{"formula": "Pd8SnAs2", "sg": "P-1, no. 2", "xc": "PBEsol", "computed energy gap [eV]": 0.0}